Computed values

Formula & Space group & Case & Method & Remark & Result & lab value \\
\hline
F1 Mg1 P1 Pb1 & P4/nmm, #129 & - & r2SCAN+rVV10 & - & hole effective mass (harmonic mean over directions) 5.525 m0; C11 119.2 GPa; C12 34.57 GPa; C13 41.56 GPa; C33 76.09 GPa & - \\
O1 Se1 Zn2 & P-4m2, #115 & - & r²SCAN & doubtful & hole effective mass (harmonic mean over directions) 0.664 m0 & - \\
ordered Mg0.25Zn0.75Se & P-43m, #215 & - & mBEEF & - & hole effective mass (harmonic mean over directions) 0.371 m0 & - \\
Cl2 H4 Mn1 O2 & C2/m, #12 & - & PBEsol & not the ground state; doubtful & hole effective mass (harmonic mean over directions) 1.812 m0 & - \\
tetragonal WO3 & P4/ncc & +1.5% uniaxial strain along [001], other dimensions held & PBEsol & doubtful & hole effective mass (harmonic mean over directions) 4.418 m0 & - \\
Ba1 O8 Si1 V2 & P-3m1, #164 & - & TASK & doubtful & hole effective mass (harmonic mean over directions) 1.887 m0 & - \\
Bi1 O1 P1 Sr4 & I4mm, #107 & - & PBEsol & doubtful & hole effective mass (harmonic mean over directions) 0.276 m0 & - \\
Al2 In1 N4 Sc1 & I-4m2, #119 & - & optB86b-vdW & doubtful & hole effective mass (harmonic mean over directions) 0.600 m0 & - \\
Au3 Bi3 Se1 Te5 & Cm, #8 & - & r²SCAN & doubtful: the gap is so narrow that the bands may be inverted & hole effective mass (harmonic mean over directions) 0.267 m0 & - \\
Al1 Br4 Ga3 S4 & Cm, #8 & at the lattice parameters of AlGa3S4I4 & r²SCAN & - & hole effective mass (harmonic mean over directions) 1.593 m0 & - \\
Ba2 Sn1 Te3 & C2/c, #15 & at a pressure of 1.5 GPa & PBEsol & doubtful & hole effective mass (harmonic mean over directions) 0.898 m0 & - \\
Ag1 K1 Pb1 Se2 & P2/c, #13 & - & BEEF-vdW & - & hole effective mass (harmonic mean over directions) 0.844 m0 & - \\
lithium aluminum diselenide & R3m, #160 & - & r²SCAN & - & hole effective mass (harmonic mean over directions) 0.736 m0 & - \\
C8H6N2O2S4 & P-1, #2 & at a pressure of 1.5 GPa & rVV10 & - & hole effective mass (harmonic mean over directions) 0.573 m0 & - \\
Ba2 Br1 K1 O6 & R-3, #148 & at the lattice parameters of KBa2O6I & PBEsol & doubtful: two programs disagree under PBEsol & hole effective mass (harmonic mean over directions) 2.876 m0 & - \\
Ag1 Al3 In2 Se8 & P-4, #81 & - & mBJ & - & hole effective mass (harmonic mean over directions) 1.185 m0; median optical excitation energy 6.151 eV & - \\
copper(I) perrhenate & I4_1cd, #110 & - & rev-vdW-DF2 & doubtful & hole effective mass (harmonic mean over directions) 5.524 m0 & - \\
Cd1 Mo1 O5 Sr2 & Immm, #71 & - & PBEsol & doubtful & hole effective mass (harmonic mean over directions) 0.572 m0 & - \\
C26H10N4S4 & P-1, #2 & - & r2SCAN+rVV10 & doubtful & hole effective mass (harmonic mean over directions) 3.147 m0 & - \\
cinnabar-type mercury(II) selenide & - & at the lattice parameters of HgS & rev-vdW-DF2 & - & hole effective mass (harmonic mean over directions) 0.580 m0 & unstrained HgSe (zinc blende, F-43m): hole mass = 0.78 m_e (single value) \\
ordered AlP0.875As0.125 & Fmm2, #42 & - & r2SCAN+D3(BJ) & - & hole effective mass (harmonic mean over directions) 0.354 m0 & - \\
As2 O8 Pb1 Ti1 & C2/m, #12 & +4.5% biaxial (010) strain at constant perpendicular cell length & r²SCAN & doubtful & hole effective mass (harmonic mean over directions) 2.443 m0 & - \\
Al1 In1 N5 Sc3 & R3m, #160 & (10-10) plane strained biaxially by -0.75% & PBEsol & - & hole effective mass (harmonic mean over directions) 0.618 m0; strain energy Es 1.856 meV atom⁻¹; mean biaxial stress (tension positive) -3.461 GPa & - \\
I4 Rb2 S1 & I4/mmm, #139 & at the lattice parameters of Rb2SBr4 & TASK & - & hole effective mass (harmonic mean over directions) 0.639 m0 & - \\